DFT results

We ran DFT (r2SCAN) on C incorporated on the O sublattice in monoclinic hafnium(IV) oxide in P2<sub>1</sub>/c, no. 14 (on the 4e site with 3 Hf + 1 O neighbours at a mean 2.19 Å) (remark: the spin is unsure; this charge state isn't settled) and found that its on-site magnetic moment of C in the +3 charge state, integrated over the PAW sphere is 0.32 Bohr magnetons, its on-site magnetic moment of C in the +1 charge state, integrated over the PAW sphere is 0.35 Bohr magnetons, its on-site magnetic moment of C in the 0 charge state, integrated over the PAW sphere is 0.74 Bohr magnetons and its on-site magnetic moment of C in the -1 charge state, integrated over the PAW sphere is 0.33 Bohr magnetons.